DFT results

Compound & System & Functional & Remark & ΔEB(Sn 3d) relative to the perfect crystal [eV] & Initial-state Sn 3d binding-energy shift with respect to the pristine crystal [eV] & ΔEB(Sn 3d) due to final-state effects (vs. the pristine host) [eV] \\
\hline
rutile SnO2 & F_O-N_O pair, charge 0, atom: Sn with 1 N at 2.00 Å, 4 O at 2.03 to 2.08 Å and 1 F at 2.27 Å, 2.0 Å from the defect & r2SCAN ΔSCF & such values missed their lab check, which had only other elements & -0.12 & -0.03 & -0.09 \\